DFT results

According to mBEEF, NbW2O6 [P42/mnm] has a DOS near E_F (about ±0.4 eV) of 0.428 states/eV per atom.
At the PBEsol level, NNb [Cmcm] shows a DOS near E_F (about ±0.4 eV) of 0.309 states/eV per atom.
According to PBEsol, N4Nb2VZr [P2/m] (spins alternating (010) planes) has a DOS near E_F (about ±0.4 eV) of 0.554 states/eV per atom and a maximum atom-resolved spin moment of 0.471 μ_B.
According to MS-B86bl, HfNi3P4PdTi2 [Pm] (at 8 GPa) has a DOS near E_F (about ±0.4 eV) of 0.325 states/eV per atom.
According to r²SCAN, Mo6Nb3TaW2 [Immm] (at 6 GPa) has a DOS near E_F (about ±0.4 eV) of 0.476 states/eV per atom.
According to rev-vdW-DF2, NbW3Se8 [Imm2] has a DOS near E_F (about ±0.4 eV) of 0.314 states/eV per atom.
According to r²SCAN, B2Ti3Zr [P-1] (+1.5% biaxial strain in the (100) plane, other dimensions held) has a DOS near E_F (about ±0.4 eV) of 0.720 states/eV per atom, a strain energy of 6.955 meV atom⁻¹ and a half-trace of the in-plane stress tensor (compression negative) of 5.108 GPa.
According to SG4, CPb4Si7 [Pm] has a DOS near E_F (about ±0.4 eV) of 0.262 states/eV per atom.
At the LDA level, Cr3S4 [R-3] shows a DOS near E_F (about ±0.4 eV) of 0.697 states/eV per atom.
At the vdW-DF3-opt2 level, CuMg3RhY3Zn [P-62c] shows a DOS near E_F (about ±0.4 eV) of 0.732 states/eV per atom.
At the PBEsol level, Cd7Ru3 [Im-3m] shows a DOS near E_F (about ±0.4 eV) of 0.686 states/eV per atom.
According to HSE06, delta-Ni2Si (-1.5% biaxial strain in the (100) plane) has a DOS near E_F (about ±0.4 eV) of 0.248 states/eV per atom and a half-trace of the in-plane stress tensor (compression negative) of -3.837 GPa.
At the r²SCAN level, FeCoSi [Pnma] (-1.2% biaxial strain in the (010) plane) shows a DOS near E_F (about ±0.4 eV) of 0.747 states/eV per atom, a spin polarization ratio near the Fermi energy of -53.46 % and a maximum atom-resolved spin moment of 2.189 μ_B.
At the HSE06 level, Bi3Pd8SbSr4 [Fmm2] (-1.5% biaxial strain in the (010) plane) shows a DOS near E_F (about ±0.4 eV) of 0.327 states/eV per atom, a strain energy of 3.637 meV atom⁻¹ and a half-trace of the in-plane stress tensor (compression negative) of -1.552 GPa.
At the optPBE-vdW level, Nb2SSeTe2 [P3m1] (P3m1 order with 20% unlike pairs) shows a DOS near E_F (about ±0.4 eV) of 0.747 states/eV per atom.
According to HISS, Y2FeCoGe4 [C2] (+1.5% biaxial strain in the (001) plane) has a DOS near E_F (about ±0.4 eV) of 0.390 states/eV per atom.